First-principles data

When AlBN2 (space group Cm) (under an applied pressure of 3 GPa) is calculated with rev-vdW-DF2, the average volume per atom is 9.0 A^3/atom.
We ran r²SCAN on baddeleyite-type hafnium oxide (remark: without LO-TO splitting) and found that its ω_max(Γ) is 770 1/cm. When it is measured, the highest zone-centre phonon is 774 cm⁻¹ (monoclinic, highest Raman-active mode, Raman spectroscopy).
When Al3BP3Sb (space group P3m1) is calculated with PET-OMAD-S (machine-learned potential), the lowest zone-centre optic mode frequency (negative when imaginary) is 24.92 1/cm.
When Ag8Al (space group I4/mmm) (under biaxial strain of +1.5% in the (110) plane) is calculated with r²SCAN, the lattice constant a is 8.615 Å, the c-axis lattice parameter is 4.164 Å, the crystal density is 9.568 g/cm^3, the average distance from each atom to its closest neighbor is 2.836 Å, the shortest Al–neighbor distance in the first coordination shell is 2.845 Å and the longest Al bond length in the first coordination shell is 2.916 Å.